Calculated properties

Formula, System, Method, Remark, Vacancy-hop activation energy relative to Zr self-diffusion (migration barrier difference minus binding energy) [eV]
substitutional bismuth on an zirconium site in a-Ni50Zr50, unweighted average over sites, RPBE on r2SCAN geometries, the same calculation in r2SCAN missed its lab check; a learned potential made the glass; only 2 sites gave a value; sites were chosen for an easy hop of the host's atom, -0.11